[DFT-PBE] B3InP4 (P-43m, cubic): formation energy from the elements = 0.06 eV/atom
[WC] CNTaZr (P3m1, trigonal) (remark: doubtful: it includes the strain energy of another functional's geometry): formation energy from the elements = -1.31 eV/atom